First-principles data

Formula	Space group	Case	Functional	Remark	Result
O1-nickel dioxide	-	Au_Ni, 1 in 9	vdW-DF-cx	doubtful: it includes the strain energy of another functional's geometry	energy of substitution 3.49 eV
SrPd2As3P	Imm2, no. 44	-	r2SCAN	-	mean atomic volume 22.2 Å3/atom